Computed values

Formula  Case  Method  Remark  Result
bulk ZnSe (F-43m) in which Li substitutes for 6.25% of the Zn (N_Li = 1.4×10²¹ cm⁻³)  periodic array of neutral dopants, at the undoped r2SCAN lattice, no spin-orbit coupling  r2SCAN  not checked against measurements  band velocity at EF normalised to the undoped value after correction for band folding by the dopant array 0.94; spectral weight of the unfolded band at the Fermi surface 92 %; Li band character at EF 0.9 %; contribution of the replaced host atom to the band at the Fermi surface before doping 1.4 %
bulk AlP (F-43m) in which Zn substitutes for 6.25% of the Al (N_Zn = 1.5×10²¹ cm⁻³)  periodic array of neutral dopants, at the undoped r2SCAN lattice, no spin-orbit coupling  r2SCAN  not checked against measurements  band velocity at EF normalised to the undoped value after correction for band folding by the dopant array 1; spectral weight of the unfolded band at the Fermi surface 72 %; Zn band character at EF 6.8 %; contribution of the replaced host atom to the band at the Fermi surface before doping 1.1 %
Ga-doped MgZnO2 (Pmc2₁), 12.5% Ga_Mg, 2.6×10²¹ cm⁻³  ordered alloy, periodic array of neutral dopants, at the undoped r2SCAN lattice, no spin-orbit coupling  HSE06 on r2SCAN geometries  not checked against measurements  band velocity at EF normalised to the undoped value after correction for band folding by the dopant array 1.04; spectral weight of the unfolded band at the Fermi surface 93 %; Ga band character at EF 7.0 %; contribution of the replaced host atom to the band at the Fermi surface before doping 1.1 %
2H-MoS2 (P63/mmc) with N on 2.08% of the S sites (7.7×10²⁰ cm⁻³)  bulk layered crystal, periodic array of neutral dopants, at the undoped r2SCAN+rVV10 lattice, no spin-orbit coupling  TASK on r2SCAN+rVV10 geometries  not checked against measurements; the mass is rough, as the band is strongly mixed  band velocity at EF normalised to the undoped value after correction for band folding by the dopant array 0.88
c-Si (Fd-3m) at a substitutional O doping level of 3.9×10²⁰ cm⁻³ (atomic fraction 0.781%)  periodic array of neutral dopants, at the undoped r2SCAN lattice, site symmetry mm2, no spin-orbit coupling  TASK on r2SCAN geometries  not checked against measurements  doped-to-undoped conduction band velocity ratio at the filling level for one electron per dopant, corrected for supercell band folding 0.98; conduction-band unfolding weight at the nominal Fermi energy for one electron per impurity 92 %; relative O weight in conduction-band states at the one-electron-per-dopant filling level 0.5 %; projected weight of the undoped conduction band on the atom to be replaced, at the level one electron per dopant would reach 0.8 %
P-4m2 InAlP2 doped with 1.4×10²¹ cm⁻³ Si (12.5% of the In sites)  ordered alloy, periodic array of neutral dopants, at the undoped r2SCAN lattice, no spin-orbit coupling  TASK on r2SCAN geometries  not checked against measurements; the band is ill-defined at some k-points  band velocity at EF normalised to the undoped value after correction for band folding by the dopant array 0.99; spectral weight of the unfolded band at the Fermi surface 85 %; Si band character at EF 9.3 %; contribution of the replaced host atom to the band at the Fermi surface before doping 5.4 %
MgZnO2 (Pmc21) with Ce on 6.25% of the Zn sites (1.3×10²¹ cm⁻³)  ordered alloy, periodic array of neutral dopants, at the undoped r2SCAN lattice, no spin-orbit coupling  LAK on r2SCAN geometries  not checked against measurements  band velocity at EF normalised to the undoped value after correction for band folding by the dopant array 0.92; spectral weight of the unfolded band at the Fermi surface 84 %; Ce band character at EF 13 %; contribution of the replaced host atom to the band at the Fermi surface before doping 2.0 %
bulk AlP (F-43m) in which Be substitutes for 6.25% of the Al (N_Be = 1.5×10²¹ cm⁻³)  periodic array of neutral dopants, at the undoped r2SCAN lattice, no spin-orbit coupling  HSE06 on r2SCAN geometries  not checked against measurements  band velocity at EF normalised to the undoped value after correction for band folding by the dopant array 1.02; spectral weight of the unfolded band at the Fermi surface 92 %; Be band character at EF 2.3 %; contribution of the replaced host atom to the band at the Fermi surface before doping 1.1 %
P-4m2 phase of InAlP2 with magnesium substituted for 6.25% of its aluminum atoms (6.8×10²⁰ dopants per cm³)  ordered alloy, periodic array of neutral dopants, at the undoped r2SCAN lattice, no spin-orbit coupling  r2SCAN  not checked against measurements  band velocity at EF normalised to the undoped value after correction for band folding by the dopant array 0.97; spectral weight of the unfolded band at the Fermi surface 93 %; Mg band character at EF 0.4 %; contribution of the replaced host atom to the band at the Fermi surface before doping 0.3 %
InGaZnO4 (R3m) with Sb on 25% of the Zn sites (3.1×10²¹ cm⁻³)  crystal with Ga and Zn in separate layers, periodic array of neutral dopants, at the undoped r2SCAN lattice, site symmetry 1, no spin-orbit coupling  r2SCAN  not checked against measurements; the host is distorted throughout the cell; another form is close in energy, and other methods may prefer it  band velocity at EF normalised to the undoped value after correction for band folding by the dopant array 0.83; spectral weight of the unfolded band at the Fermi surface 75 %; Sb band character at EF 7.7 %; contribution of the replaced host atom to the band at the Fermi surface before doping 1.9 %
bulk ZnTe (F-43m) in which As substitutes for 6.25% of the Te (N_As = 1.1×10²¹ cm⁻³)  periodic array of neutral dopants, at the undoped r2SCAN+rVV10 lattice, no spin-orbit coupling  LAK on r2SCAN geometries  not checked against measurements  band velocity at EF normalised to the undoped value after correction for band folding by the dopant array 0.99; spectral weight of the unfolded band at the Fermi surface 87 %; As band character at EF 9.0 %; contribution of the replaced host atom to the band at the Fermi surface before doping 5.1 %
F-43m AlSb containing 2.7×10²⁰ cm⁻³ of Sn_Al defects (1.56% of Al sites)  periodic array of neutral dopants, at the undoped r2SCAN+rVV10 lattice, no spin-orbit coupling  TASK on r2SCAN geometries  not checked against measurements  doped-to-undoped conduction band velocity ratio at the filling level for one electron per dopant, corrected for supercell band folding 0.98; conduction-band unfolding weight at the nominal Fermi energy for one electron per impurity 90 %; relative Sn weight in conduction-band states at the one-electron-per-dopant filling level 2.5 %; projected weight of the undoped conduction band on the atom to be replaced, at the level one electron per dopant would reach 0.6 %
2H-MoSe2 (P63/mmc) with O on 2.08% of the Se sites (6.7×10²⁰ cm⁻³)  bulk layered crystal, periodic array of neutral dopants, at the undoped r2SCAN+rVV10 lattice, no spin-orbit coupling  LAK on r2SCAN+rVV10 geometries  not checked against measurements  doped-to-undoped conduction band velocity ratio at the filling level for one electron per dopant, corrected for supercell band folding 0.92; conduction-band unfolding weight at the nominal Fermi energy for one electron per impurity 87 %; relative O weight in conduction-band states at the one-electron-per-dopant filling level 0.6 %; projected weight of the undoped conduction band on the atom to be replaced, at the level one electron per dopant would reach 0.5 %
F-43m GaAs containing 6.9×10²⁰ cm⁻³ of Sb_As defects (3.12% of As sites)  periodic array of neutral dopants, at the undoped r2SCAN lattice, no spin-orbit coupling  LAK on r2SCAN geometries  not checked against measurements  doped-to-undoped conduction band velocity ratio at the filling level for one electron per dopant, corrected for supercell band folding 1; conduction-band unfolding weight at the nominal Fermi energy for one electron per impurity 98 %; relative Sb weight in conduction-band states at the one-electron-per-dopant filling level 1.0 %; projected weight of the undoped conduction band on the atom to be replaced, at the level one electron per dopant would reach 1.2 %
HfS2 (P-3m1) with N on 5.56% of the S sites (1.7×10²¹ cm⁻³)  bulk layered crystal, periodic array of neutral dopants, at the undoped r2SCAN+rVV10 lattice, no spin-orbit coupling  LAK on r2SCAN+rVV10 geometries  not checked against measurements  band velocity at EF normalised to the undoped value after correction for band folding by the dopant array 0.86; spectral weight of the unfolded band at the Fermi surface 91 %; N band character at EF 2.1 %; contribution of the replaced host atom to the band at the Fermi surface before doping 5.1 %